Computed values

Crystal	Space group	Theory	Remark	Lowest plasmon energy ħω_p (highest-conductivity or averaged polarization) [eV]
TaGeSi	P3212	r²SCAN, for the best-conducting or the mean polarisation	above a zero of ε1 at 0.83 eV that is too damped to count	20.31
Ca6Bi3O	Cmc21	r²SCAN+rVV10, for the best-conducting or the mean polarisation	above a zero of ε1 at 0.84 eV that is too damped to count	11.30